crystal, symmetry, functional, hole-band spin splitting [meV], conduction-band spin splitting [meV], linear spin-splitting coefficient of the conduction band [eV Å]
Rb2PbHf3O8, "R3m, No. 160", r²SCAN with spin–orbit coupling, 12, 12, 0.20